Calculated properties

Q: What does r²SCAN give for CSb3Zr5 (space group P63/mcm, No. 193)?
A: The mass per unit volume is 7.70 g/cm^3, the energy above the convex hull of competing phases is -20 meV atom⁻¹, the cohesive energy Ec is 5.74 eV per atom and the total DOS at the Fermi energy is 0.69 per eV per atom.

In the lab, ScN (Fm-3m) shows a band gap of 0.9 eV.
Q: What does TASK give for rock-salt scandium nitride (space group Fm-3m, No. 225)?
A: The computed energy gap is 0.75 eV.